DFT results

Calculations on SrBi2S4 (space group Pnma) with r²SCAN shifted to the HSE06 gap + spin-orbit coupling yield a computed optical absorption onset relative to Eg of 0.11 eV, a direct-transition absorption onset at α = 10 × 10⁴ cm⁻¹ of 1.97 eV, a linear absorption coefficient (direct transitions, 589 nm) of 16 per μm and a maximum theoretical PV efficiency for a 0.5-micrometer-thick absorber (direct absorption only) of 29.6 %.